{"formula": "westerveldite (iron arsenide)", "xc": "r2SCAN meta-GGA", "lightness (L*)": 78, "CIELAB red-green coordinate a*": -1, "b* value": 2, "chroma (C*ab)": 2}
{"formula": "CaInSb", "sg": "I4/mmm", "xc": "r2SCAN+rVV10", "lightness (L*)": 80, "CIELAB red-green coordinate a*": 7, "b* value": 3, "chroma (C*ab)": 8}
{"formula": "Ba3Cu2Ag4", "sg": "C2/m", "xc": "r2SCAN meta-GGA", "lightness (L*)": 79, "CIELAB red-green coordinate a*": -1, "b* value": 7, "chroma (C*ab)": 7}
{"formula": "SmRu2Ge2", "sg": "I4/mmm", "xc": "r2SCAN meta-GGA", "lightness (L*)": 73, "CIELAB red-green coordinate a*": 1, "b* value": 6, "chroma (C*ab)": 6}
{"formula": "Sr2PtIn", "sg": "Amm2", "xc": "r2SCAN meta-GGA", "lightness (L*)": 73, "CIELAB red-green coordinate a*": 1, "b* value": 2, "chroma (C*ab)": 2}
{"formula": "Ca4Mg3In2", "sg": "P-3m1", "xc": "r2SCAN meta-GGA", "lightness (L*)": 81, "CIELAB red-green coordinate a*": 1, "b* value": 0.00, "chroma (C*ab)": 1}
{"formula": "Sc2TiRu5Si2", "sg": "P4/mbm", "xc": "r2SCAN meta-GGA", "lightness (L*)": 77, "CIELAB red-green coordinate a*": -1, "b* value": -1, "chroma (C*ab)": 1}
{"formula": "Dy4NiGa12", "sg": "Im-3m", "xc": "r2SCAN meta-GGA", "lightness (L*)": 84, "CIELAB red-green coordinate a*": -1, "b* value": 0.00, "chroma (C*ab)": 1}
{"formula": "Pd9Au2Bi4", "sg": "P-3m1", "xc": "r2SCAN meta-GGA", "lightness (L*)": 79, "CIELAB red-green coordinate a*": 1, "b* value": 1, "chroma (C*ab)": 1}
{"formula": "RhZn2Ga", "sg": "P63/mmc", "xc": "r2SCAN meta-GGA", "lightness (L*)": 72, "CIELAB red-green coordinate a*": 5, "b* value": -3, "chroma (C*ab)": 6}
{"formula": "Sr2PdIn2Sn4", "sg": "I4/mmm", "xc": "r2SCAN meta-GGA", "lightness (L*)": 85, "CIELAB red-green coordinate a*": -2, "b* value": 2, "chroma (C*ab)": 2}
{"formula": "HfPd2Cu", "sg": "P4/mmm", "xc": "r2SCAN meta-GGA", "lightness (L*)": 76, "CIELAB red-green coordinate a*": -6, "b* value": 6, "chroma (C*ab)": 9}
{"formula": "BaRhIrSb2", "sg": "I-4m2", "xc": "r2SCAN+rVV10", "lightness (L*)": 71, "CIELAB red-green coordinate a*": 4, "b* value": 5, "chroma (C*ab)": 6}
{"formula": "SrRhSn4", "sg": "Cmcm", "xc": "r2SCAN meta-GGA", "lightness (L*)": 83, "CIELAB red-green coordinate a*": 1, "b* value": 4, "chroma (C*ab)": 4}
{"formula": "Zr9Ni2P4", "sg": "P4/mbm", "xc": "r2SCAN meta-GGA", "lightness (L*)": 75, "CIELAB red-green coordinate a*": 1, "b* value": 6, "chroma (C*ab)": 6}
{"formula": "MgZr2Rh5B2", "sg": "P4/mbm", "xc": "r2SCAN meta-GGA", "lightness (L*)": 76, "CIELAB red-green coordinate a*": 2, "b* value": 5, "chroma (C*ab)": 5}
{"formula": "RhPd2Al4", "sg": "Cmmm", "xc": "r2SCAN meta-GGA", "lightness (L*)": 81, "CIELAB red-green coordinate a*": -3, "b* value": 17, "chroma (C*ab)": 18}
{"formula": "Mg2Pd8Bi", "sg": "C2/m", "xc": "r2SCAN meta-GGA", "lightness (L*)": 81, "CIELAB red-green coordinate a*": 0.00, "b* value": 4, "chroma (C*ab)": 4}
{"formula": "LaZrNi2", "sg": "P4/mmm", "xc": "r2SCAN meta-GGA", "lightness (L*)": 76, "CIELAB red-green coordinate a*": 1, "b* value": 1, "chroma (C*ab)": 1}
{"formula": "Y3NiPt2In3", "sg": "P-62m", "xc": "r2SCAN meta-GGA", "lightness (L*)": 78, "CIELAB red-green coordinate a*": -4, "b* value": 5, "chroma (C*ab)": 6}
{"formula": "Ni3Pt2Al4", "sg": "C2/m", "xc": "r2SCAN meta-GGA", "lightness (L*)": 76, "CIELAB red-green coordinate a*": 3, "b* value": 7, "chroma (C*ab)": 7}
{"formula": "La2Te5", "sg": "Cmcm", "xc": "r2SCAN+rVV10", "lightness (L*)": 62, "CIELAB red-green coordinate a*": 18, "b* value": -1, "chroma (C*ab)": 18}
{"formula": "Fe2Pt3Cu", "sg": "P4/mmm", "xc": "r2SCAN meta-GGA", "lightness (L*)": 82, "CIELAB red-green coordinate a*": 0.00, "b* value": 0.00, "chroma (C*ab)": 0.00}
{"formula": "Nb3V2W4", "sg": "P-3m1", "xc": "r2SCAN meta-GGA", "lightness (L*)": 81, "CIELAB red-green coordinate a*": 1, "b* value": 1, "chroma (C*ab)": 1}
{"formula": "Ba2Zn", "sg": "I4/mmm", "xc": "r2SCAN+rVV10", "lightness (L*)": 78, "CIELAB red-green coordinate a*": 0.00, "b* value": 10, "chroma (C*ab)": 10}
{"formula": "Sc2MgSi2", "sg": "P4/mbm", "xc": "r2SCAN meta-GGA", "lightness (L*)": 76, "CIELAB red-green coordinate a*": -1, "b* value": 4, "chroma (C*ab)": 4}
{"formula": "Au5As", "sg": "Amm2", "xc": "r2SCAN meta-GGA", "lightness (L*)": 86, "CIELAB red-green coordinate a*": 1, "b* value": 9, "chroma (C*ab)": 10}
{"formula": "Hf2ZnIn", "sg": "P4/mmm", "xc": "r2SCAN meta-GGA", "lightness (L*)": 73, "CIELAB red-green coordinate a*": 4, "b* value": -1, "chroma (C*ab)": 4}
{"formula": "YIr2Al4", "sg": "Pnma", "xc": "r2SCAN meta-GGA", "lightness (L*)": 80, "CIELAB red-green coordinate a*": 0.00, "b* value": 9, "chroma (C*ab)": 9}
{"formula": "Fe4ZnGaC2", "sg": "P-6m2", "xc": "r2SCAN meta-GGA", "lightness (L*)": 78, "CIELAB red-green coordinate a*": -1, "b* value": 2, "chroma (C*ab)": 2}
{"formula": "Sc6PdSn2", "sg": "P-62m", "xc": "r2SCAN meta-GGA", "lightness (L*)": 71, "CIELAB red-green coordinate a*": -5, "b* value": 0.00, "chroma (C*ab)": 5}
{"formula": "ZnInSb", "sg": "Pnma", "xc": "r2SCAN+rVV10", "lightness (L*)": 88, "CIELAB red-green coordinate a*": -2, "b* value": -2, "chroma (C*ab)": 3}